cubic CaCu3O4 [Pm-3n]
functional: r2SCAN+U
bulk modulus K: 166 GPa

orthorhombic CaCuGa [Pnma]
functional: PBEsol
G-modulus: 30 GPa
Young's modulus (Y): 79 GPa